First-principles data

Task: estimate the DFT (PBEsol) result for ordered Si0.25Ge0.75O2 in C2/m, #12.
Answer: volume per atom 9.0 Å³ per atom

Q: What does N12 give for geikielite (MgTiO3) in R-3 (-1.2% uniaxial strain along [1-100])?
A: The one-third of the trace of the high-frequency dielectric tensor is 4.678 and the n_∞ (orientational average) is 2.163.
Experimentally, unstrained MgTiO3 (geikielite (hexagonal), R-3) has a refractive index of 2.19 (mean index).

Task: estimate the HSE06 hybrid DFT result for ordered Zn0.2Cd0.8Se in I-4, #82.
Answer: theoretical density 5.453 g cm⁻³, average nearest-neighbour interatomic distance 2.567 angstrom, unit-cell parameter a 9.564 angstrom, c-axis lattice parameter 6.058 angstrom and mean Zn-site bond distance (CN = 4) 2.482 angstrom

Q: What does DFT-LDA give for AgCuIn2 in I4/mmm, #139 (remark: doubtful: it includes the strain energy of another functional's geometry)?
A: The E_form is 0.12 eV per atom.

Task: estimate the HSE06 hybrid DFT result for WMo2STe3Se2 in Cm, #8.
Answer: calculated bandgap 1.40 eV

Task: estimate the HSE12 result for SrPd2SiAs in I4mm, #107.
Answer: volume per atom 18.8 Å³ per atom

Q: What does MS2 give for Na2PbS2 in P-3m1 (remark: doubtful: it includes the strain energy of another functional's geometry)?
A: The E_form is -0.90 eV per atom.

Q: What does DFT (PBEsol) give for SrRuZnH6 in R3m?
A: The lowest zone-center optical phonon frequency (negative if imaginary) is 91.84 1/cm, the one-third of the trace of the high-frequency dielectric tensor is 5.406, the n_∞ (orientational average) is 2.325 and the optical birefringence (extraordinary minus ordinary) is -0.394.

Task: estimate the PET-OMAD-S (machine-learned potential) result for Si2S3O in C2, #5 ((010) in-plane biaxial strain of +1%).
Answer: volume per atom 20.7 Å³ per atom

Q: What does PET-MAD-S 1.6 (machine-learned potential) give for ordered Ti0.5Zr0.5SnAs in P4mm, #99?
A: The stiffness matrix element C44 is 13.41 GPa and the Poisson's ratio (Hill) is 0.355.

Task: estimate the DFT (PBEsol) result for Sr2ZnO2I2 in C2/m, #12.
Answer: lowest zone-center optical phonon frequency (negative if imaginary) 53.42 1/cm, one-third of the trace of the high-frequency dielectric tensor 4.484 and n_∞ (orientational average) 2.118

Task: estimate the DFT (PBEsol) result for Hf4CuGeC2 in P-6m2.
Answer: stiffness matrix element C44 13.94 GPa and Poisson's ratio (Hill) 0.373

Q: What does DFT (PBEsol) give for Sr2PbGe3Sb3As in Cm, #8?
A: The isotropic shear modulus μ (Hill approximation) is 25.25 GPa, the E_VRH is 62.96 GPa, the highest zone-center phonon frequency of the computed cell is 181.4 1/cm, the enthalpy of mixing ΔH_mix from the Cm end members Sr2Ge4Sb3As and Sr2Pb4Sb3As is 28.35 meV/atom, the Poisson's ratio (Hill) is 0.247 and the polycrystalline P-wave velocity is 3.496 km s⁻¹.

Task: estimate the HSE06 hybrid DFT result for SrBiAsO6 in P312, #149.
Answer: calculated bandgap 3.23 eV

Q: What does DFT (PBEsol) give for C3Si4Ge7 in R3m, #160 (remark: without LO-TO splitting)?
A: The highest phonon wavenumber at q = 0 (without LO–TO splitting) is 657 1/cm.

Q: What does r2SCAN meta-GGA give for Sr2Au in I4/mmm, #139?
A: The unit-cell parameter a is 3.878 angstrom, the c-axis lattice parameter is 14.33 angstrom, the theoretical density is 5.738 g cm⁻³ and the average nearest-neighbour interatomic distance is 3.288 angstrom.

Q: What does PET-OMAD-S (machine-learned potential) give for ZnCd3C4N8 in R-3m?
A: The isotropic shear modulus μ (Hill approximation) is 25.13 GPa, the E_VRH is 69.46 GPa, the stiffness matrix element C11 is 120.8 GPa, the stiffness matrix element C12 is 60.91 GPa, the stiffness matrix element C13 is 78.67 GPa and the stiffness matrix element C33 is 274.8 GPa.

Task: estimate the DFT-LDA result for ZrTaSnSe6 in P3m1.
Answer: volume per atom 22.7 Å³ per atom

Task: estimate the r2SCAN+D3(BJ) result for ZrSnSe2Te2 in Pm, #6.
Answer: unit-cell parameter a 6.569 angstrom, unit cell dimension b 3.854 angstrom, c-axis lattice parameter 7.019 angstrom, theoretical density 5.822 g cm⁻³, average nearest-neighbour interatomic distance 2.741 angstrom and mean interatomic distance between tin and its 6 nearest neighbouring atoms 2.860 angstrom

Task: estimate the r2SCAN meta-GGA result for K2OsZnC6N6 in Fm-3m.
Answer: lowest photon energy hν with α ≥ 10 μm⁻¹ 4.786 eV, optical reflectance for 589 nm light 8.976 %, refractive index n (λ = 589 nm) 1.855, extinction coefficient at 589 nm 0.000, refractive index n (λ = 193 nm) 1.125 and extinction coefficient at 193 nm 0.610

Q: What does DFT (PBEsol) give for TiAu2Cu in P4mm, #99?
A: The lowest zone-center optical phonon frequency (negative if imaginary) is 95.39 1/cm.

Task: estimate the r2SCAN meta-GGA result for ordered Mg0.4Hg0.2Zn0.4O in R3m, #160 (remark: without LO-TO splitting).
Answer: highest phonon wavenumber at q = 0 (without LO–TO splitting) 620 1/cm

Task: estimate the HSE06 hybrid DFT result for Sr2PbO4-type cadmium stannate.
Answer: calculated bandgap 2.06 eV

Task: estimate the DFT-LDA result for In3Ga in Pm-3m (on the lattice of Mg3Ga).
Answer: density of states N(E) averaged over approximately E_F ± 0.2 eV 0.434 states/eV per atom and average Fermi velocity 11.79 10⁵ m/s

Task: estimate the DFT (PBEsol) result for α-strontium metasilicate ((100) in-plane biaxial strain of +0.8%) (remark: without LO-TO splitting).
Answer: highest phonon wavenumber at q = 0 (without LO–TO splitting) 1115 1/cm

Q: What does r2SCAN meta-GGA give for Rh3Sn in Fmmm?
A: The calculated bandgap is 0.00 eV.

Q: What does HSE06 hybrid DFT give for ordered FrBa0.5Sr0.5F3 in Fm-3m, #225 ((111) in-plane biaxial strain of +2%) (remark: without LO-TO splitting)?
A: The highest phonon wavenumber at q = 0 (without LO–TO splitting) is 404 1/cm.

Task: estimate the DFT (PBEsol) result for Cs3Au2Cl2Br3 in I4/mmm, #139 (remark: doubtful).
Answer: one-third of the trace of the high-frequency dielectric tensor 3.807 and n_∞ (orientational average) 1.951

Task: estimate the DFT (PBEsol) result for Sr2AlNbO6 in I4/m.
Answer: lowest zone-center optical phonon frequency (negative if imaginary) 18.31 1/cm

Task: estimate the DFT (PBEsol) result for Cd4SSe2Te in P-4m2.
Answer: lowest zone-center optical phonon frequency (negative if imaginary) 31.79 1/cm

Q: What does HSE06 hybrid DFT give for RbAgAlF6 in C2, #5 (remark: without LO-TO splitting)?
A: The highest phonon wavenumber at q = 0 (without LO–TO splitting) is 618 1/cm.

Q: What does HSE06 hybrid DFT give for ordered Cd0.75Hg0.25Se in R3m, #160?
A: The calculated minimum vertical band gap is 0.874 eV.